{"compound": "clean rutile TiO2(110)", "system": "C atom (in C2H5Zn; bonded to 2 H, C and Zn) of the adsorbed product of the step ZnEt2 → ZnEt* + Et*, coverage 0.87 per nm²", "method": "r2SCAN+rVV10", "remark": "the product may have lower forms", "C-H bond distance [Å]": 1.09, "r(C-C) [Å]": 1.53, "C-Zn bond distance [Å]": 1.93, "Δz above the uppermost heavy atom of the adsorbate-free surface [Å]": 2.4}
{"compound": "Si(100)-(2×1), with one F on each dimer atom", "system": "C atom (in C2H5; bonded to 3 H and C) of reacted AlEt3 (split into C4H10AlF (with F from the slab, on F) and C2H5 (on Si)), coverage 0.85 per nm²", "method": "r2SCAN+rVV10", "remark": "other products may be lower", "C-H bond distance [Å]": 1.09, "r(C-C) [Å]": 1.53, "Δz above the uppermost heavy atom of the adsorbate-free surface [Å]": 1.3}
{"compound": "hydroxylated monoclinic HfO2(-111), with 2.3 terminal OH, 2.3 bridging OH and 2.3 H2O per nm²", "system": "C atom (bonded to 3 H and Si; one of 3 alike) of intact adsorbed SiMe3Cl, coverage 0.76 per nm²", "method": "r2SCAN+rVV10", "C-H bond distance [Å]": 1.09, "C-Si bond distance [Å]": 1.85, "Δz above the uppermost heavy atom of the adsorbate-free surface [Å]": 3.1}
{"compound": "α-cristobalite SiO2(101) with 2.4 OSiMe3 and 2.4 OH per nm²", "system": "C atom (in a molecule with no bond to the surface; bonded to H and 2 N; C-N 1.32 to 1.34 Å) of intact adsorbed 1,2,4-triazole, coverage 0.61 per nm²", "method": "r2SCAN+rVV10", "remark": "one of several forms of this termination", "C-H bond distance [Å]": 1.08, "Δz above the uppermost heavy atom of the adsorbate-free surface [Å]": 0.0}
{"compound": "clean (0001)-oriented α-Al2O3 surface", "system": "C atom (in C6H16NSi; bonded to H, N and 2 C; one of 2 alike) of the adsorbed product of the step SiH3* → SiH2* + H* (earlier: SiH3(NiPr2) dissociates at its bond to NiPr2), coverage 0.73 per nm²", "method": "r2SCAN+rVV10", "remark": "the product may have lower forms", "C-H bond distance [Å]": 1.09, "C-N bond distance [Å]": 1.51, "smallest bond length d(C–C) [Å]": 1.52, "longest C–C bond length [Å]": 1.53, "Δz above the uppermost heavy atom of the adsorbate-free surface [Å]": 3.1}
{"compound": "β-Si3N4(0001) with 6.0 NH2 and 6.0 NH per nm²", "system": "C atom (in a molecule with no bond to the surface; bonded to 2 H and 2 C; one of 2 alike) of intact adsorbed Ru(EtCp)2, coverage 0.67 per nm²", "method": "r2SCAN+rVV10", "C-H bond distance [Å]": 1.09, "smallest bond length d(C–C) [Å]": 1.50, "longest C–C bond length [Å]": 1.53, "Δz above the uppermost heavy atom of the adsorbate-free surface [Å]": 3.0}
{"compound": "pristine Al(111)", "system": "C atom (in CH3; bonded to 3 H, and to Al of the surface) of the adsorbed product of the step AlMe2(OiPr) → AlMe(OiPr)* + Me*, coverage 0.91 per nm²", "method": "r2SCAN+rVV10", "remark": "the product may have lower forms", "C-H bond distance [Å]": 1.09, "distance from adsorbate C to the bonded surface Al atom [Å]": 2.01, "Δz above the uppermost heavy atom of the adsorbate-free surface [Å]": 2.6}
{"compound": "distorted, bare (100) slab of cubic TaN", "system": "C atom (bonded to H and 2 C; C-C 1.37 to 1.46 Å) of intact adsorbed Pt(MeCp)Me3, coverage 0.65 per nm²", "method": "r2SCAN+rVV10", "remark": "the thin slab distorts; the surface is metastable, as it has a lower form; partly dissociated, with a bond stretched by over 18%", "C-H bond distance [Å]": 1.08, "Δz above the uppermost heavy atom of the adsorbate-free surface [Å]": 2.1}
{"compound": "pristine Ta(110)", "system": "C atom (in C5H12AlO; bonded to H, O and 2 C) of reacted AlMe2(OiPr) (split into C5H12AlO (on Ta) and H (on Ta)), coverage 0.81 per nm²", "method": "r2SCAN+rVV10", "remark": "other products may be lower", "C-H bond distance [Å]": 1.09, "C-O bond distance [Å]": 1.48, "smallest bond length d(C–C) [Å]": 1.50, "longest C–C bond length [Å]": 1.51, "Δz above the uppermost heavy atom of the adsorbate-free surface [Å]": 3.1}
{"compound": "pristine Mo(110)", "system": "C atom (bonded to H, O and 2 C; one of 4 alike) of intact adsorbed Ti(OiPr)4, coverage 0.65 per nm²", "method": "r2SCAN+rVV10", "C-H bond distance [Å]": 1.10, "C-O bond distance [Å]": 1.43, "r(C-C) [Å]": 1.51, "Δz above the uppermost heavy atom of the adsorbate-free surface [Å]": 3.3}
{"compound": "pristine Pd(111)", "system": "C atom (in C2H5; bonded to 3 H and C) of the adsorbed product of the step ZnEt2 → ZnEt* + Et*, coverage 0.95 per nm²", "method": "r2SCAN+rVV10", "remark": "the product may have lower forms", "C-H bond distance [Å]": 1.10, "r(C-C) [Å]": 1.51, "Δz above the uppermost heavy atom of the adsorbate-free surface [Å]": 2.8}
{"compound": "pristine β-Ga2O3(010)", "system": "C atom (bonded to 3 H and N; 2.3 Å above the adsorbate-free surface's top heavy atom) of intact adsorbed HfCp(NMe2)3, coverage 0.73 per nm²", "method": "r2SCAN+rVV10", "remark": "the surface is metastable, as it has a lower form; partly dissociated, with a bond stretched by over 18%; a bond of the surface opens", "C-H bond distance [Å]": 1.09, "C-N bond distance [Å]": 1.49}
{"compound": "hydroxylated h-La2O3(0001) with 10.0 OH nm⁻²", "system": "C atom (in C2H6In; bonded to 3 H and In; one of 2 alike) of the adsorbed product of the step O-H* + InMe3 → O-InMe2* + CH4, coverage 0.83 per nm²", "method": "r2SCAN+rVV10", "remark": "one of several forms of this termination; the surface is metastable, as it has a lower form; the product may have lower forms", "C-H bond distance [Å]": 1.09, "C-In bond distance [Å]": 2.18, "Δz above the uppermost heavy atom of the adsorbate-free surface [Å]": 2.2}